## NbVW [P4/nmm]
DFT-PBEsol results
resistivity times mean free path, ρλ (in the basal plane): 4.986 10⁻¹⁶ Ω m²
resistivity times mean free path, ρλ (along c): 9.924 10⁻¹⁶ Ω m²
Poisson's ratio (Hill average): 0.394
longitudinal speed of sound in a polycrystal: 4.975 km/s
transverse speed of sound in a polycrystal: 2.084 km/s
elastic Debye temperature: 282.4 K

## MgMoRh2 [P4/mmm]
DFT-PBEsol results
resistivity times mean free path, ρλ (in the basal plane): 7.634 10⁻¹⁶ Ω m²
resistivity times mean free path, ρλ (along c): 6.825 10⁻¹⁶ Ω m²
Poisson's ratio (Hill average): 0.266
longitudinal speed of sound in a polycrystal: 5.770 km/s
transverse speed of sound in a polycrystal: 3.257 km/s
elastic Debye temperature: 442.2 K

## HfPtS2 [R-3m]
DFT-r2SCAN results
resistivity times mean free path, ρλ (in the basal plane): 20.75 10⁻¹⁶ Ω m²
resistivity times mean free path, ρλ (along c): 16.53 10⁻¹⁶ Ω m²

## NbZn2Ga [P4/mmm]
DFT-r2SCAN results
resistivity times mean free path, ρλ (in the basal plane): 17.34 10⁻¹⁶ Ω m²
resistivity times mean free path, ρλ (along c): 17.91 10⁻¹⁶ Ω m²